First-principles data

HISS run on CoAuCu4Sn6 (space group P-3m1), (10-10) surface, 7.1 Å film (remark: doubtful: it includes the strain energy of another functional's geometry) finished: γ_surf = 0.98 J m-2
HSE run on In2F3 (110) surface (space group C2/m, #12), 8.2 Å thick finished: mean NN distance = 2.187 Å, distance between the top and bottom atomic planes of the slab = 7.519 Å, shortest interatomic distance = 2.095 Å
GGA-PBEsol run on TaTi (space group Cmmm, #65) finished: near-Fermi-level density of states (DOS, window half-width ≈ 0.2 eV) = 1.823 states/eV per atom
GGA-PBEsol run on PtCo4 (110) surface (space group I4/m, #87), 8.0 Å thick finished: γ_surf = 2.92 J m-2